Simulation summary

* MoPt3Si4 (No. 62), (0 0 1) slab: DFT (PBEsol) surface energy 1.86 J/m²